Computed values

Within DD-PBE0 on HSE06 geometries, interstitial Fe in alpha-quartz SiO2 in P3221 (charge +1, spin 3/2, about C2 symmetry, nucleus: Si with 4 O at 1.59 to 1.64 Å, 2.73 Å from the atom with the most spin) (remark: the isotropic part lacks core polarization) is found to have an isotropic HFCC of ²⁹Si of 1.59 MHz and an anisotropic HF interaction constant b for ²⁹Si (defined by A∥ = a + 2b) of -0.75 MHz.

Co on Si's site in diamond cubic Si in Fd-3m (charge -1, spin 1, about Cs symmetry, nucleus: Si with 4 Si at 2.33 to 2.36 Å, 3.89 Å from the atom with the most spin, mean of 4 alike) was studied in r²SCAN on HSE06 geometries (remark: the isotropic part lacks core polarization), where its isotropic HFCC of ²⁹Si equals -8.65 MHz and its anisotropic HF interaction constant b for ²⁹Si (defined by A∥ = a + 2b) equals -1.24 MHz.

The boron-vacancy pair (B(Si)–v(C)) in 4H-silicon carbide (4H polytype, charge 0, spin 1/2, on the hexagonal site of C and the quasi-cubic site of Si, about Cs symmetry, nucleus: Si with 4 C at 1.88 Å, 3.04 Å from the atom with the most spin) was studied in DFT-HSE06 (remark: the isotropic part lacks core polarization), where its isotropic HFCC of ²⁹Si equals -24.1 MHz and its anisotropic HF interaction constant b for ²⁹Si (defined by A∥ = a + 2b) equals -2.14 MHz.

Within r²SCAN on HSE06 geometries, nitrogen on the silicon site in beta-silicon nitride (charge 0, spin 1/2, about C1 symmetry, nucleus: Si with 4 N at 1.71 to 1.77 Å, 2.63 Å from the atom with the most spin) (remark: the isotropic part lacks core polarization) is found to have an isotropic HFCC of ²⁹Si of -33.0 MHz and an anisotropic HF interaction constant b for ²⁹Si (defined by A∥ = a + 2b) of -2.49 MHz.